With SG4, we obtain for a Sc-on-Ti substitution (Sc_Ti) in STi (#187) (1 in 18) an average DOS within approximately ±0.4 eV of the Fermi level of 0.451 states/eV per atom. Calculations on a (110)-oriented surface of Cu2Sc3 (#123) (9.1 Å film) with PET-OMat-S (machine-learned potential) yield an E_surf of 1.05 J/m². With hybrid DFT (HSE06), we obtain for Ca2MnO6Sb (#12) (remark: not the ground state) a lattice parameter a of 9.679 angstrom, a lattice parameter b of 5.388 angstrom and a lattice parameter c of 5.367 angstrom. Calculations on a (100)-oriented surface of Co2FePt (#119) (7.2 Å film) with hybrid DFT (HSE06) yield an E_vac − EF of 4.35 eV. With hybrid DFT (HSE06), we obtain for a P-on-S substitution (P_S) (site 1 of 2) in S2SeTeZn4 (#6) (under -2.4% of biaxial strain in the (001) plane ({10-10} on the underlying hexagonal axes), 1 in 8) (remark: doubtful: it includes the strain energy of another functional's geometry) a ΔE_sub of 2.20 eV. Calculations on Ga5NPAs3 (Cm) with PET-OMat-S+D3(BJ) (machine-learned potential) yield a cell volume per atom of 19.6 A^3/atom. Calculations on a Zr-on-Ti substitution (Zr_Ti) (site 1 of 2) in RhTi3 (#63) (1 in 24) with hybrid DFT (HSE06) (remark: doubtful: it includes the strain energy of another functional's geometry) yield a ΔE_sub of 0.75 eV. With DFT (PBEsol), we obtain for a (11-20)-oriented surface of As2Ga4InSb3 (#160) (6.4 Å film) an E_surf of 0.58 J/m². With DFT (PBEsol), we obtain for HgMg2Te4Zn (#6) an E_f of -0.53 eV atom⁻¹. Calculations on SSeSnSr (#8) with hybrid DFT (HSE06) yield a cell volume per atom of 28.4 A^3/atom. With DFT (r2SCAN), we obtain for a (111)-oriented film of Al2CTi6 (about 14 Å thick (on the ordered crystal's own axes), with Ga for the outermost Al) (remark: doubtful) an E_vac − EF of 4.12 eV. Calculations on a Na-on-Sn substitution (Na_Sn) in NiAs-type PtSn (1 in 16) with r2SCAN+D3(BJ)-ATM yield a ΔE_sub of 0.82 eV. With optB88-vdW, we obtain for a (100)-oriented surface of AuBr3K (#12) (5.4 Å film) (remark: doubtful: it includes the strain energy of another functional's geometry) an E_surf of 0.28 J/m². With MACE-MPA-0+D3(BJ) (machine-learned potential), we obtain for Re substituting for Ti in ramsdellite TiO2 (Pnma) (1 in 8) a ΔE_sub of 5.97 eV. Calculations on a (101)-oriented surface of Al2CuNi3 (#123) (8.2 Å film) with r2SCAN+rVV10 yield an average DOS within approximately ±0.2 eV of the Fermi level of 0.534 states/eV per atom. Calculations on a Nb-on-Ag substitution (Nb_Ag) in stannite Ag2S4SnZn (1 in 10) with DFT (r2SCAN) yield a lattice parameter a of 5.558 angstrom, a lattice parameter c of 12.04 angstrom, an average distance from the dopant site to its 4 nearest neighbors of 2.335 angstrom and a per-atom volume change ΔV/V0 of 1.491 %.